DFT results

formula; space group; measured; theory; result
Cu₂HgS₄Si; Pmn2₁; density 5.2271 g/cm³ (orthorhombic, X-ray density); HSE06; "calculated minimum direct band gap 1.69 eV; calculated band-gap energy (incl. SOC) 1.69 eV; ρ 5.14 g/cm^3; energy above the convex hull of competing phases -30 meV per atom"
SrCaTi2O6; R3; -; HSE06; "calculated minimum direct band gap 4.23 eV; ρ 4.57 g/cm^3; energy above the convex hull of competing phases 14 meV per atom"
CsGdSe₃Zn; Cmcm; -; HSE06; "calculated minimum direct band gap 3.09 eV; calculated band-gap energy (incl. SOC) 2.89 eV"
Ge₄O₉Sn; C2; -; HSE06; "calculated minimum direct band gap 4.79 eV; calculated band-gap energy (incl. SOC) 4.63 eV"
BePtBr6; C2221; -; HSE06; "calculated minimum direct band gap 2.36 eV; calculated band-gap energy (incl. SOC) 2.29 eV"
Nb₂O₅; C2/c; "density 5.29 g/cm³ (B, X-ray); Nb2O5 (orthorhombic, Pbam): band gap 3.5 eV; Nb2O5 (phase not stated): band gap 3.49 eV"; HSE06; "calculated minimum direct band gap 4.55 eV; calculated band-gap energy (incl. SOC) 3.75 eV; ρ 4.56 g/cm^3; energy above the convex hull of competing phases -75 meV per atom"
Br₆HfMg; P3̄1c; -; HSE06; calculated minimum direct band gap 4.34 eV
CaGe₃O₉Th; R3̄; -; r²SCAN; calculated minimum direct band gap 5.27 eV
K4SiSeS3; P-43n; -; HSE06; "calculated minimum direct band gap 4.12 eV; calculated band-gap energy (incl. SOC) 4.04 eV"
CaO₄Sr₃; Pm3̄m; -; HSE06; calculated minimum direct band gap 4.86 eV
Al₃N₄Sc; Cm; -; HSE06; calculated minimum direct band gap 5.09 eV
O₉Rb₂Si₄; P31m; -; HSE06; calculated minimum direct band gap 5.27 eV
C₉FSi₉; P3̄m1; -; HSE06; calculated minimum direct band gap 3.79 eV
GeLu₃O₂₄V₇W; P1; -; HSE06; "calculated minimum direct band gap 2.59 eV; ρ 6.10 g/cm^3"
AuTaS3; Cmcm; -; HSE06; calculated minimum direct band gap 0.59 eV
HgTe₂Zn; I4̄2d; -; HSE06; calculated minimum direct band gap 1.03 eV
Ba2Ca(BO3)2; C2/m; -; HSE06; calculated minimum direct band gap 6.37 eV
IrO₉P₃; Cc; -; HSE06; "calculated minimum direct band gap 4.30 eV; calculated band-gap energy (incl. SOC) 4.14 eV"
CdHg₅S₄Te₂; C2; -; HSE06; "calculated minimum direct band gap 0.36 eV; calculated band-gap energy (incl. SOC) 0.27 eV"
inverse spinel Mg₂O₄Sn; Imma; -; HSE06; "calculated minimum direct band gap 4.48 eV; calculated band-gap energy (incl. SOC) 4.48 eV"
AgI₃Li₂; Cmc2₁; -; HSE06; calculated minimum direct band gap 4.23 eV
AlAsSZn; Pmn2₁; -; HSE06; "calculated minimum direct band gap 2.52 eV; calculated band-gap energy (incl. SOC) 2.49 eV"
BeB2C2; Pmmn; -; r²SCAN; calculated minimum direct band gap 0.98 eV
N₂Te₃Y₄; Pnnm; -; r2SCANh; "calculated minimum direct band gap 1.00 eV; calculated band-gap energy (incl. SOC) 0.97 eV; ρ 5.45 g/cm^3; energy above the convex hull of competing phases 85 meV per atom"